DFT results

Formula & Symmetry & Case & Theory & Remark & Result \\
\hline
AsB$_6$Ga & C2 & - & r2SCAN+rVV10 & - & DOS near E$_F$ (about ±0.4 eV) 0.121 states/eV per atom \\
CdPbSeTe & R3m & Al substituting for Cd, 14.3% Al & DFT-PBE & - & lattice parameter along the a axis 4.372 Å; lattice parameter c 21.06 Å; mean dopant-site bond length (CN = 6) 2.769 Å; ΔV$_{atom}$/V$_{atom}$ -0.705 % \\
Ge$_2$SbV & R3m & - & PET-OMAD-S (machine-learned potential) & without LO-TO splitting & maximum zone-center phonon frequency (no LO-TO splitting) 260 cm^-1 \\
Ba2ZrPbO6 & P4/mmm & - & DFT-PBEsol & - & lattice parameter along the a axis 4.242 Å; lattice parameter c 8.441 Å; crystallographic density D$_x$ 7.315 g cm⁻³; nearest-neighbor distance averaged over all atoms 2.275 Å; average nearest-neighbor distance around Pb (CN = 6) 2.134 Å \\